Calculated properties

* Au2Cs3I (Immm), using the Cs3Au2Br cell parameters: DFT-HSE06 calculated E_gap 3.21 eV
* In2GaPAs2 (P3m1): DFT-r2SCAN (remark: without LO-TO splitting) top zone-centre optical mode 321 cm-1
* ordered LaSc2In1.5Ga1.5 (I4/mmm): DFT-r2SCAN mass per unit volume 6.041 g/cc, ⟨d_NN⟩ 3.054 angstrom, a-axis lattice constant 5.048 angstrom, c-axis length 21.82 angstrom, average distance d_avg from In to the 13 nearest atoms 3.260 angstrom, average distance d_avg from Ga to the 13 nearest atoms 3.260 angstrom
* BS (P-3m1), using the BSe cell parameters: HSE06+D3 calculated E_gap 2.76 eV; vs experiment: BS (rhombohedral (r-BS), R-3m): optical gap = 3.1 eV (powder, absorption onset at 400 nm, p-type, UV-vis absorption)
* C3Ca3Se (Cmmm): DFT-r2SCAN CBM effective mass 0.41 m_0
* ordered Sn0.6Ge0.2Si0.2 (R3m), [1-100], [0001] shear strain component = +5.4%: HISS calculated direct band gap 0.231 eV, total energy per atom referenced to zero strain 9.546 meV per atom, τ_shear 1.956 GPa
* S4Se4Sn3Ta (P3m1): HSE06+D3(BJ) cell volume per atom 23.0 Å3/atom
* Hf2ZrTa3Fe6 (Cmmm): DFT-PBEsol polycrystalline longitudinal elastic wave velocity v_l 4.862 km/s, transverse elastic wave velocity in the polycrystal 2.367 km/s, Debye temperature from elastic constants 325.3 K
* ordered Zn0.25Cd0.75S0.25Se0.5Te0.25 (Cm): DFT-HSE06 formation energy referenced to the Cm phases of Zn4SSe2Te and Cd4SSe2Te 13.67 meV per atom
* Ga3LaPd2 (P6/mmm), using the LaCu2Ga3 cell parameters: OFR2 DOS near E_F (about ±0.2 eV) 0.439 states/eV per atom
* Cl5CsMg2 (C2): PET-OMat-S (machine-learned potential) Voigt–Reuss–Hill shear modulus 2.67 GPa, polycrystalline Young's modulus (Hill) 6.88 GPa, frequency of the highest optical mode at Γ in the computed cell 409.9 cm-1, VRH Poisson's ratio 0.291, polycrystalline longitudinal elastic wave velocity v_l 2.060 km/s, transverse elastic wave velocity in the polycrystal 1.119 km/s
* S2Se4Sn3 (P3m1), -0.5% [0001] uniaxial strain: rVV10 cell volume per atom 25.8 Å3/atom
* ordered Mg0.2Cd0.8Se (I-4m2): DFT-PBEsol cell volume per atom 27.8 Å3/atom
* AlKS2 (I-4m2): DFT-HSE06 calculated direct band gap 4.001 eV
* AuCu2Ag (Pmmm): HSE12s+SOC (remark: doubtful: the k-mesh, or the interpolation on it, may be too coarse) DOS near E_F (about ±0.2 eV) 0.241 states/eV per atom, ⟨v_F⟩ 11.29 10⁵ m/s
* PdSr2Zn (R3m): r2SCAN+rVV10+SOC cell volume per atom 32.7 Å3/atom
* Cu6PdZn (P4/mmm): MACE-MPA-0 (machine-learned potential) elastic stiffness constant C44 76.20 GPa, VRH Poisson's ratio 0.344, polycrystalline longitudinal elastic wave velocity v_l 4.638 km/s, transverse elastic wave velocity in the polycrystal 2.264 km/s, Debye temperature from elastic constants 324.4 K
* KRbSe (F-43m): DFT-PBEsol (remark: without LO-TO splitting) top zone-centre optical mode 110 cm-1
* BaGeHIn (P3m1): SevenNet-0 (machine-learned potential) incompressibility 29 GPa
* CaSrZn (P4/nmm): PET-OMat-S (machine-learned potential) elastic stiffness constant C44 8.43 GPa, VRH Poisson's ratio 0.342, polycrystalline longitudinal elastic wave velocity v_l 3.087 km/s, transverse elastic wave velocity in the polycrystal 1.514 km/s, Debye temperature from elastic constants 154.2 K
* MgSe (R3m), +1% [1-100] uniaxial strain: DFT-PBEsol static ε_r 7.3
* CGa3GeN3 (Pm): DFT-PBEsol calculated direct band gap 2.011 eV
* MoP3TaW (Cm): PET-MAD-S 1.6 (machine-learned potential) cell volume per atom 14.9 Å3/atom
* Mo5Nb3 (P-4m2): r2SCAN+SOC cell volume per atom 16.4 Å3/atom